Calculated properties

HgGe2S2 (space group R-3m), (11-20) surface, 5.4 Å film / r2SCAN / ionization potential: 5.31 eV
Mn2IrSi (space group F-43m), (110) surface, 8.1 Å film / LDA (remark: doubtful: it includes the strain energy of another functional's geometry) / surface formation energy: 2.94 J m⁻²
monoclinic Fe₂Pt₂Ni₅(001) surface (space group C2/m), 12.5 Å film / EAM (force field) / surface formation energy: 2.22 J m⁻²
orthorhombic NbCo₆Al₅ (space group Cmmm) / PBEsol (remark: without LO-TO splitting) / ω_max(Γ): 400 cm-1